Calculated properties

r2SCAN predicts that tetragonal SrZn₃Al₄ (P4/mmm, #123) has a formation energy per atom of -0.2 eV atom⁻¹.